Computed values

formula & space group & case & functional & remark & electron band mass [m_0] \\
\hline
MoInCsS4 & F-43m, no. 216 & - & r2SCAN meta-GGA & - & 0.98 \\
Ge2Sc2SeTe4 & Cm, no. 8 & - & r2SCAN meta-GGA & doubtful & 0.83 \\
Ta2LiKO6 & Pmm2, no. 25 & +1.6% strain applied along the [010] axis & DFT-LDA & - & 0.48 \\
ordered W0.5Mo0.5O3 & P21/m, no. 11 & - & GGA-PBE & - & 0.50 \\
TaNbO5 & Pmm2 & +1% biaxial strain in the (001) plane & GGA-PBE & - & 0.57 \\
Zr2SnCaO6 & P4/mmm, no. 123 & - & GGA-PBEsol & doubtful & 0.70 \\
zinc-blende aluminum phosphide & F-43m, no. 216 & +1.2% strain applied along the [110] axis & DFT-LDA & doubtful: the result may have an error that comes from the set-up or the analysis & 0.33 \\
cubic perovskite LAO & - & -1.5% strain applied along the [110] axis & WC & - & 0.54 \\